Q: What does r2SCAN meta-GGA give for tetragonal intermetallic Ag2Ga2Sn [No. 127]?
A: The electron occupation of the 5s subshell per tin atom is 1.6, the normalized first moment of the occupied Sn 5s projected density of states about EF is -6.55 eV, the electron occupation of the 5p subshell per tin atom is 2.3 and the normalized first moment of the occupied Sn 5p projected density of states about EF is -3.43 eV.